Computed values

OH-terminated amorphous SiO$_{2}$ (4.1 OH nm⁻²), reaction O-H* + Ru(tmm)(CO)3 → O-Ru(CO)3(tmm·H)* (Ru(tmm)(CO)3 = tricarbonyl(trimethylenemethane)ruthenium) at a full inhibitor layer of butanoic acid (bound by nPrCOOH + OH* → C4H7O2* + H2O; 3.4 per nm²), less one molecule per cell,, 1.45 nm² supercell | r2SCAN+rVV10 (remark: an unconfirmed saddle; one patch of a glass that a learned potential made; the slab has a lower form) | Bader charge of the reacting O atom at the transition state: -1.52 e | Bader charge of the reacting H atom at the transition state: 0.22 e | Bader charge of the reacting Ru atom at the transition state: 0.97 e | Bader charge of the reacting C atom at the transition state: -0.17 e
amorphous HfO2 with 6.7 OH per nm², reaction MoCl5 → MoCl4* + Cl* at a full inhibitor layer of butylphosphonic acid (bound by BuPO3H2 + OH* → PC4H10O3* + H2O; 3.3 per nm²), 1.19 nm² cell | r2SCAN+rVV10 (remark: an unconfirmed saddle; one patch of a glass that a learned potential made) | Bader charge of the reacting O atom at the transition state: -1.17 e | Bader charge of the reacting Hf atom at the transition state: 2.69 e | Bader charge of the reacting Mo atom at the transition state: 2.22 e | Bader charge of the reacting Cl atom at the transition state: -0.65 e